{"formula": "aqueous [Ru(C₂H₃N₃)(OH)(H₂O)₄]²⁺ ion", "case": "octahedral, doublet, ligand bound by 1 ring N, protonated at ring N; ligand, in any protonation state: 1,2,4-triazole", "xc": "B3LYP-D4/C-PCM with 12 explicit outer waters", "average Ru–N(ring) bond length [Å]": 2.047, "average Ru–OH bond length [Å]": 1.966, "mean Ru–O(water) bond distance [Å]": 2.085, "number of hydrogen bonds donated to outer-sphere water molecules": 9, "total number of HBs accepted from the outer solvating waters": 3}
{"formula": "[Ru(C₃H₄N₂)₂(H₂O)₄]3+ cation in aqueous media", "case": "octahedral, doublet, ligand bound by 2 ring N, protonated at ring N ×2; ligand, in any protonation state: pyrazole", "xc": "B3LYP-D4/C-PCM with 12 explicit outer waters", "average Ru–N(ring) bond length [Å]": 2.018, "mean Ru–O(water) bond distance [Å]": 2.084, "number of hydrogen bonds donated to outer-sphere water molecules": 10, "total number of HBs accepted from the outer solvating waters": 1}
{"formula": "aqueous [Ru(C2H3N3)(H2O)5]³⁺", "case": "octahedral, doublet, ligand bound by 1 ring N, protonated at ring N; ligand, in any protonation state: 1,2,3-triazole", "xc": "B3LYP-D4/C-PCM with 12 explicit outer waters", "average Ru–N(ring) bond length [Å]": 2.036, "mean Ru–O(water) bond distance [Å]": 2.062, "number of hydrogen bonds donated to outer-sphere water molecules": 10, "total number of HBs accepted from the outer solvating waters": 0.00}